Simulation summary

According to r2SCAN, KAg2PtF8 (P-1) has a distance to the next valence band of its spin of 0.11 eV.
At the r2SCAN+U level, monoclinic RaCr(AsO$_4$)$_2$ (C2/m) shows a distance to the next valence band of its spin of 0.24 eV.